DFT results

DFT-r2SCAN predicts that TmPt4In in F-43m has a volume of 18.0 Å³ per atom.

DFT-r2SCAN gives trigonal RhRu3 in P-3m1 a volume of 13.6 Å³ per atom.